DFT results

| Crystal | Symmetry | System | experiment | Method | Remark | Result |
|---|---|---|---|---|---|---|
| InSbSeTe2 | R3m | - | - | PBE+D3(BJ) | - | Voigt–Reuss–Hill shear modulus 15.98 GPa; E_Hill 42.31 GPa; single-crystal elastic constant C11 76.02 GPa; single-crystal elastic constant C12 31.47 GPa; single-crystal elastic constant C13 28.94 GPa; single-crystal elastic constant C33 44.46 GPa |
| TiSi4C5 | R3m | - | - | PET-MAD-S 1.6+D3(BJ) (machine-learned potential) | - | Voigt–Reuss–Hill shear modulus 136.8 GPa; E_Hill 334.5 GPa; single-crystal elastic constant C11 431.2 GPa; single-crystal elastic constant C12 109.0 GPa; single-crystal elastic constant C13 63.83 GPa; single-crystal elastic constant C33 474.9 GPa |
| wurtzite indium monoarsenide | - | - | InAs (F-43m): shear modulus 28 GPa, Young's modulus 76 GPa (polycrystal) | PBE+D3(BJ) | doubtful | Voigt–Reuss–Hill shear modulus 22.40 GPa; E_Hill 58.99 GPa; single-crystal elastic constant C11 84.70 GPa; single-crystal elastic constant C12 45.06 GPa; single-crystal elastic constant C13 29.25 GPa; single-crystal elastic constant C33 106.5 GPa |
| stishovite (SiO2) | P42/mnm | - | shear modulus 220 GPa (stishovite (rutile structure), 298 K, isotropic average), Young's modulus 536.16 GPa (stishovite, 298 K, isotropic aggregate average from single-crystal elastic constants), C11 466 GPa (stishovite, Brillouin scattering), C12 211 GPa (stishovite (rutile structure), 298 K), C13 203 GPa (stishovite (rutile structure), 298 K) | r²SCAN | - | Voigt–Reuss–Hill shear modulus 226.5 GPa; E_Hill 546.6 GPa; single-crystal elastic constant C11 452.9 GPa; single-crystal elastic constant C12 202.8 GPa; single-crystal elastic constant C13 195.6 GPa |
| GaBNAs | P3m1 | - | - | MACE-MPA-0 (machine-learned potential) | - | Voigt–Reuss–Hill shear modulus 49.78 GPa; E_Hill 127.0 GPa; single-crystal elastic constant C11 164.1 GPa; single-crystal elastic constant C12 59.34 GPa; single-crystal elastic constant C13 50.47 GPa; single-crystal elastic constant C33 200.2 GPa |
| Cd4S2SeTe | No. 156 | - | - | Stillinger-Weber (force field) | - | Voigt–Reuss–Hill shear modulus 30.42 GPa; E_Hill 76.63 GPa; single-crystal elastic constant C11 92.91 GPa; single-crystal elastic constant C12 33.27 GPa; single-crystal elastic constant C13 30.71 GPa; single-crystal elastic constant C33 102.7 GPa |
| Mo4GaCP2 | No. 164 | - | - | SevenNet-0 (machine-learned potential) | - | Voigt–Reuss–Hill shear modulus 51.77 GPa; E_Hill 144.8 GPa; single-crystal elastic constant C11 286.2 GPa; single-crystal elastic constant C12 204.1 GPa; single-crystal elastic constant C13 207.5 GPa; single-crystal elastic constant C33 351.5 GPa |
| AgBF4 | Cmcm | - | - | GGA-PBE | - | Voigt–Reuss–Hill shear modulus 6.20 GPa; E_Hill 17.19 GPa; VRH Poisson's ratio 0.386; aggregate compressional wave velocity V_P 3.015 km s⁻¹; polycrystalline transverse sound velocity 1.298 km s⁻¹ |
| Ge2C | Fd-3m | - | - | GFN1-xTB (tight binding) | - | Voigt–Reuss–Hill shear modulus 42.03 GPa; E_Hill 105.9 GPa; single-crystal elastic constant C11 144.8 GPa; single-crystal elastic constant C12 37.98 GPa; single-crystal elastic constant C44 35.78 GPa |
| ZrHfC2 | No. 123 | at the lattice parameters of ZrTiC2 | - | PET-OMAD-S (machine-learned potential) | - | Voigt–Reuss–Hill shear modulus 183.4 GPa; E_Hill 460.0 GPa; single-crystal elastic constant C11 539.8 GPa; single-crystal elastic constant C12 275.8 GPa; single-crystal elastic constant C13 111.2 GPa; single-crystal elastic constant C33 732.6 GPa |
| YPdCd | F-43m | - | - | PET-MAD-S 1.6 (machine-learned potential) | - | Voigt–Reuss–Hill shear modulus 10.41 GPa; E_Hill 29.69 GPa; single-crystal elastic constant C11 98.05 GPa; single-crystal elastic constant C12 50.38 GPa; single-crystal elastic constant C44 5.53 GPa; VRH Poisson's ratio 0.425 |
| Ti2Si2MoC5 | No. 160 | - | - | PET-MAD-S 1.6 (machine-learned potential) | - | Voigt–Reuss–Hill shear modulus 93.46 GPa; E_Hill 241.0 GPa; single-crystal elastic constant C11 327.8 GPa; single-crystal elastic constant C12 108.0 GPa; single-crystal elastic constant C13 110.9 GPa; single-crystal elastic constant C33 410.8 GPa |
| Ga4AsSb3 | No. 215 | - | - | PET-OMat-S (machine-learned potential) | - | Voigt–Reuss–Hill shear modulus 29.91 GPa; E_Hill 74.08 GPa; single-crystal elastic constant C11 74.93 GPa; single-crystal elastic constant C12 33.34 GPa; single-crystal elastic constant C44 38.16 GPa |
| Pb2Cd2SnSe5 | No. 160 | - | - | PET-OMAD-S (machine-learned potential) | - | Voigt–Reuss–Hill shear modulus 22.27 GPa; E_Hill 58.82 GPa; single-crystal elastic constant C11 80.27 GPa; single-crystal elastic constant C12 36.00 GPa; single-crystal elastic constant C13 45.46 GPa; single-crystal elastic constant C33 77.50 GPa |
| InAlO3 | No. 161 | - | - | MACE-MPA-0 (machine-learned potential) | - | Voigt–Reuss–Hill shear modulus 91.26 GPa; E_Hill 231.6 GPa; single-crystal elastic constant C11 344.3 GPa; single-crystal elastic constant C12 148.2 GPa; single-crystal elastic constant C13 84.71 GPa; single-crystal elastic constant C33 231.5 GPa |
| TaNbC2 | No. 44 | - | - | SevenNet-0 (machine-learned potential) | - | Voigt–Reuss–Hill shear modulus 109.7 GPa; E_Hill 288.4 GPa; VRH Poisson's ratio 0.315; aggregate compressional wave velocity V_P 6.209 km s⁻¹; polycrystalline transverse sound velocity 3.227 km s⁻¹; θ_D from elastic constants 473.1 K |
| Li2BiSbO6 | No. 83 | - | - | MACE-MPA-0 (machine-learned potential) | - | Voigt–Reuss–Hill shear modulus 57.86 GPa; E_Hill 150.2 GPa; single-crystal elastic constant C11 180.3 GPa; single-crystal elastic constant C12 125.8 GPa; single-crystal elastic constant C13 48.62 GPa; single-crystal elastic constant C33 311.2 GPa |
| cubic tungstic oxide | - | - | - | LDA | - | Voigt–Reuss–Hill shear modulus 136.0 GPa; E_Hill 347.7 GPa; single-crystal elastic constant C11 678.3 GPa; single-crystal elastic constant C12 52.03 GPa; single-crystal elastic constant C44 71.76 GPa |
| HfNbC2 | Fmmm | - | - | PET-OMat-S (machine-learned potential) | - | Voigt–Reuss–Hill shear modulus 173.9 GPa; E_Hill 425.8 GPa; highest Γ-point phonon frequency of the simulation cell 657.0 cm⁻¹; relative energy vs. Pmmn ordering -0.952 meV/atom |
| In2GaSb3 | No. 156 | - | - | GGA-PBE | doubtful | Voigt–Reuss–Hill shear modulus 20.40 GPa; E_Hill 52.04 GPa; single-crystal elastic constant C11 68.91 GPa; single-crystal elastic constant C12 22.31 GPa; single-crystal elastic constant C13 23.62 GPa; single-crystal elastic constant C33 70.81 GPa |
| Li4Mg2SiGeO8 | Pm | - | - | MACE-MPA-0 (machine-learned potential) | - | Voigt–Reuss–Hill shear modulus 46.43 GPa; E_Hill 118.0 GPa |
| GaIn2N3 | No. 164 | - | - | GGA-PBE | - | Voigt–Reuss–Hill shear modulus 76.02 GPa; E_Hill 198.7 GPa; single-crystal elastic constant C11 280.9 GPa; single-crystal elastic constant C12 148.7 GPa; single-crystal elastic constant C13 81.30 GPa |
| Ta2W3CrC6 | Cm | - | - | PET-OMat-S (machine-learned potential) | - | Voigt–Reuss–Hill shear modulus 204.9 GPa; E_Hill 510.8 GPa; VRH Poisson's ratio 0.246; aggregate compressional wave velocity V_P 6.680 km s⁻¹; polycrystalline transverse sound velocity 3.874 km s⁻¹; θ_D from elastic constants 584.2 K |
| Hf2SiO | No. 166 | - | - | MACE-MPA-0 (machine-learned potential) | doubtful: it relaxed to a cell whose proportions differ from the given one's by over 8% | Voigt–Reuss–Hill shear modulus 32.72 GPa; E_Hill 90.86 GPa; single-crystal elastic constant C11 159.2 GPa; single-crystal elastic constant C12 124.7 GPa; single-crystal elastic constant C13 119.3 GPa; single-crystal elastic constant C33 177.7 GPa |
| MgO | F-43m | - | MgO (Fm-3m): shear modulus 130.8 GPa; MgO (cubic, Fm-3m): Young's modulus 320 GPa | SevenNet-0+D3(BJ) (machine-learned potential) | - | Voigt–Reuss–Hill shear modulus 46.71 GPa; E_Hill 124.5 GPa; single-crystal elastic constant C11 153.3 GPa; single-crystal elastic constant C12 109.3 GPa; single-crystal elastic constant C44 76.88 GPa |
| Sn3N4 (tritin tetranitride) | No. 159 | - | Sn3N4 (γ, spinel, Fd-3m): shear modulus 64 GPa (nanoindentation) | PET-OMat-S (machine-learned potential) | - | Voigt–Reuss–Hill shear modulus 47.41 GPa; E_Hill 125.2 GPa; single-crystal elastic constant C11 169.3 GPa; single-crystal elastic constant C12 75.83 GPa; single-crystal elastic constant C13 89.08 GPa; single-crystal elastic constant C33 208.8 GPa |
| MgHgTe2 | No. 156 | - | - | MACE-MPA-0 (machine-learned potential) | - | Voigt–Reuss–Hill shear modulus 13.20 GPa; E_Hill 35.06 GPa; single-crystal elastic constant C11 55.29 GPa; single-crystal elastic constant C12 29.52 GPa; single-crystal elastic constant C13 20.15 GPa; single-crystal elastic constant C33 56.74 GPa |
| TiMoCN | No. 156 | - | - | MACE-MPA-0 (machine-learned potential) | - | Voigt–Reuss–Hill shear modulus 115.6 GPa; E_Hill 309.2 GPa; single-crystal elastic constant C11 485.0 GPa; single-crystal elastic constant C12 199.0 GPa; single-crystal elastic constant C13 237.7 GPa; single-crystal elastic constant C33 551.4 GPa |
| Ti2Ru4RhAl3 | No. 99 | - | - | PET-OMat-S (machine-learned potential) | - | Voigt–Reuss–Hill shear modulus 99.56 GPa; E_Hill 255.6 GPa; single-crystal elastic constant C11 339.0 GPa; single-crystal elastic constant C12 128.3 GPa; single-crystal elastic constant C13 121.0 GPa; single-crystal elastic constant C33 352.4 GPa |
| GaAlP2 | P3m1 | - | - | PET-MAD-S 1.6+D3(BJ) (machine-learned potential) | - | Voigt–Reuss–Hill shear modulus 49.42 GPa; E_Hill 123.8 GPa; single-crystal elastic constant C11 154.5 GPa; single-crystal elastic constant C12 54.80 GPa; single-crystal elastic constant C13 36.84 GPa; single-crystal elastic constant C33 183.7 GPa |
| Ta3Nb2C5 | No. 12 | - | - | PET-OMAD-S (machine-learned potential) | - | Voigt–Reuss–Hill shear modulus 146.8 GPa; E_Hill 377.8 GPa; VRH Poisson's ratio 0.286; aggregate compressional wave velocity V_P 6.412 km s⁻¹; polycrystalline transverse sound velocity 3.509 km s⁻¹; θ_D from elastic constants 524.1 K |
| 4H-carborundum | No. 186 | - | Young's modulus 440 GPa (mixed 4H and 6H, ceramic, 1 wt% C added, 0.22 wt% O in powder, mainly 6H), C11 502 GPa (hexagonal (4H, 6H), single crystal, one value given for both 4H and 6H), C12 95 GPa (hexagonal (4H, 6H), single crystal, one value given for both 4H and 6H), C13 52 GPa (4H, 300 K), C33 553 GPa (4H, 300 K); SiC (phase not stated): shear modulus 200 GPa (ceramic) | PET-MAD-S 1.6 (machine-learned potential) | - | Voigt–Reuss–Hill shear modulus 172.1 GPa; E_Hill 403.8 GPa; single-crystal elastic constant C11 457.6 GPa; single-crystal elastic constant C12 107.7 GPa; single-crystal elastic constant C13 54.70 GPa; single-crystal elastic constant C33 503.5 GPa |